Zn₄In₂As₃I₅(010) [Cmm2] by r²SCAN+rVV10 -> specific surface energy 0.61 J m-2
AgAuI₂ [C2/c] by HSEsol -> E_form -0.18 eV per atom
Ga₄B₃₉N₃₂ [P-3m1] by r2SCAN -> average volume per atom 10.3 Å³ per atom
sodium holmium fluoride [I4₁/a] by r²SCAN0 -> static k value 6.8